Simulation summary

With BEEF-vdW on rescaled rev-vdW-DF2 geometries, we obtain for Ti in place of one Si atom in the top plane of the Si-terminated hexagonal MoSi2(10-11) surface (remark: the same calculation in rev-vdW-DF2 missed its lab check on pure metals) a Ti-for-Si substitution energy vs. solid titanium and silicon of -0.03 eV and a segregation energy ΔE_seg referenced to a like site 4.5 Å beneath the surface (negative values favour this site) of -0.60 eV.

Calculations on one Ag atom filling a monovacancy 3.7 Å beneath the Cu(110) surface with BEEF-vdW on rescaled rev-vdW-DF2 geometries (remark: the same calculation in rev-vdW-DF2 missed its lab check on pure metals) yield an Ag-for-Cu substitution energy vs. solid silver and copper of 0.44 eV.